Q: What does rev-vdW-DF2 give for a neutral Ca interstitial in CaPd2Sn (space group P63/mmc) (32-atom cell, from the pure elements) (remark: doubtful: it includes the strain energy of another functional's geometry)?
A: The defect formation energy is 0.31 eV.

Q: What does r2SCAN give for intermetallic Mn3Fe3Co (space group R3m) (remark: not the ground state; doubtful)?
A: The volume is 13.1 Å³ per atom.

Q: What does r2SCAN give for Cd substituting for Hf (4-fold site) in Hf3Si2 (space group P4/mbm) (16.7% Cd)?
A: The lattice constant a is 6.913 Å, the lattice constant c is 3.721 Å, the mean distance from the doped site to its 4 nearest neighbours is 2.810 Å and the change in volume per atom is -0.854 %.

Q: What does SOGGA give for a neutral sulfur-on-tellurium antisite defect (next to 2 Nb and 1 W) in a sheet of NbWS2Te2 (supercell size: 36 atoms, reference: pure elements) (remark: doubtful: it includes the strain energy of another functional's geometry)?
A: The defect formation energy is -0.93 eV.

Q: What does HSE06 give for beryllium at the zinc position in chalcopyrite-type ZnSnSb2 (1 out of 8) (remark: doubtful: it includes the strain energy of another functional's geometry)?
A: The substitution energy is 0.41 eV.

Q: What does HSE06 give for phosphorus at the nitrogen position (next to 6 Mo) in Ti2Mo6CN3 (space group C2) (1 out of 9) (remark: doubtful: it includes the strain energy of another functional's geometry)?
A: The substitution energy is 2.62 eV.

Task: estimate the r²SCAN+rVV10 result for a (100) slab of intermetallic V3Ru4Ni (space group I4/mmm) (8.4 Å thick film).
Answer: density of states within about 0.2 eV of the Fermi level 1.053 states/eV per atom

Q: What does PBEsol give for manganese at the iron position (site 2 of 4) in intermetallic Fe7Co (space group P-6m2) (14.3% Mn doping) (remark: doubtful: the cells may be in different spin or electronic states, so their differences needn't come from the stated change)?
A: The density of states within about 0.4 eV of the Fermi level is 1.340 states/eV per atom.